Calculated properties

compound & method & remark & optical dielectric constant of the film along the surface normal \\
\hline
C2/c Ta₂O₅(100)/P4₂/mnm MoO₂(101) stack & r²SCAN+rVV10 & this method missed its lab check & 5.12 \\
Fm3̄m SrF₂(111)/graphene stack & r²SCAN+rVV10 & this method missed its lab check & 2.18 \\
Pnma LaLuO₃(100)/Fm3̄m VN(100) stack & r²SCAN+rVV10 & this method missed its lab check & 4.44 \\
Pm3̄m SrTiO₃(100) (distorted by relaxation)/Pnma SrRuO₃(010) stack & r²SCAN+rVV10 & this method missed its lab check & 5.64 \\
R3̄c Al₂O₃(011̄2)/Pnma NiSi(001) stack & r²SCAN+rVV10 & this method missed its lab check & 3.11 \\
P4/nmm LaOCl(001)/P6̄m2 WC(101̄0) stack & r²SCAN+rVV10 & this method missed its lab check & 3.95 \\
F-43m BN(110) on Fm-3m Al(110) & r²SCAN+rVV10 & this method missed its lab check & 4.47 \\
P3̄m1 La₂O₃(0001)/P6̄m2 WN(101̄0) stack & r²SCAN+rVV10 & this method missed its lab check & 4.42 \\
Fm3̄m BaF₂(111)/ML ZrS₂ stack & r²SCAN+rVV10 & this method missed its lab check & 2.30 \\
P3̄m1 Mg(OH)₂(0001)/P4₂/mnm RuO₂(101) stack & r²SCAN+rVV10 & this method missed its lab check & 2.56 \\
Fm3̄m CaF₂(111)/phosphorene stack & r²SCAN+rVV10 & this method missed its lab check & 2.21 \\
Pmc2₁ AlGaN₂(100)/P4/mmm TiAl(101) stack & r²SCAN+rVV10 & this method missed its lab check & 4.76 \\